Simulation summary

We ran HSE06-D3(BJ)//r2SCAN+rVV10 on the reaction MoF6 → MoF5* + F* at a full inhibitor layer of (dimethylamino)trimethylsilane (bound by SiMe3(NMe2) + H* → SiC3H9* + C2H7N; 2.8 per nm²) on a-SiO2 with an OH site density of 4.1 sites/nm² (1.45 nm² cell) (remark: not checked against measurements; one patch of a glass that a learned potential made; the slab has a lower form) and found that its reaction energy (from the separated reactants to the adsorbed products) is 0.33 eV. We ran DFT (r2SCAN) on an O atom (bonded to 2 In and 1 Ga; 1.75 Å from the defect) at interstitial H (charge -1; as a hydroxyl; nearest metals Zn at 2.3 Å, Ga at 2.3 Å, In at 2.6 Å, In at 2.8 Å and In at 2.8 Å) in reduced-density amorphous InGaZnO4 (ρ = 4.75 g cm⁻³) (remark: not checked against measurements; a learned potential made the glass; it may ionize in a larger cell; metals trap two of the electrons, and in HSE06 such forms are almost never as stable as charge +1; includes a lasting rearrangement of the glass; without the cell's charged background, about 0.2 eV higher per unit of positive charge; with the core hole its sign may differ) and found that its initial-state O 1s binding-energy shift (relative to its element's mean in the defect-free film) is -0.23 eV and its initial-state O 1s binding-energy shift (relative to the same atom without the defect) is -0.04 eV. We ran r2SCAN on r2SCAN+rVV10 geometries on a surface Si atom (bonded to 3 Si, and to O of the adsorbate; 0.4 Å below the adsorbate-free surface's top heavy atom) beside reacted W(CO)6 (split into C5O5W (on Si) and CO (on Si)) on bare Si(100), with buckled dimers (p(2×2)) (coverage 0.85 per nm²) (remark: other products may be lower) and found that its Bader charge of Si (ground state) is 0.21 e and its Bader charge of Si (with the core hole, counting its charge) is -0.53 e. We ran transition-state theory on rev-vdW-DF2//r2SCAN+rVV10 on the reaction Ru(C6H6)(chd) → C12H13Ru* + H* (by C-H scission; Ru(C6H6)(chd) = (benzene)(1,3-cyclohexadiene)ruthenium) at a full inhibitor layer of acetic acid (bound by AcOH → C2H3O2* + ½ H2; 7.6 per nm²), less one molecule per cell, on bare (0001) face of ruthenium (1.57 nm² cell, gas at 10 Pa) (remark: not checked against measurements; assumes that the H is carried off; with estimated vibrations) and found that its log10 of the net rate per site in s⁻¹, ignoring competing reactions (150 °C) is -24.9, its log10 of the net rate per site in s⁻¹, ignoring competing reactions (250 °C) is -20.4 and its log10 of the net rate per site in s⁻¹, ignoring competing reactions (350 °C) is -17.3. We ran r2SCAN+rVV10 on a free-standing (010) film of 6 cation layers cut from monoclinic (P21/c) HfO2 (1×2 cell, bare) (remark: not checked against measurements; the k-mesh can miss a band edge) and found that its ionisation energy (mean of both faces) is 8.35 eV, its electron affinity (mean of both faces) is 3.96 eV and its calculated band gap (counting any surface states) is 4.39 eV. When the elementary step SiH4* → SiH3* + H* on F-covered Mo(110) with 10.7 preadsorbed F atoms per nm² (1.12 nm² cell) is calculated with RPBE//rev-vdW-DF2 (remark: the layer rearranges into a higher form than its reference, and a lower one may exist; an adsorbed state may be short-lived; the layer has a lower arrangement that the search missed; the top lies below the separated reactants or products), the reverse activation barrier from the separately adsorbed products is 1.14 eV.